Simulation summary

crystal; symmetry; system; method; result
BaSc2NbO6; R32; -; PBEsol; "density 5.304 g/cm^3; nearest-neighbor distance averaged over all atoms 2.016 angstrom; cell length a 5.678 angstrom; unit cell dimension c 14.00 angstrom; average distance from the Ba site to its 3 nearest neighbors 2.498 angstrom"
Ce; #225; initial structure: fcc; LDA; average DOS within approximately ±0.4 eV of the Fermi level 2.628 states/eV per atom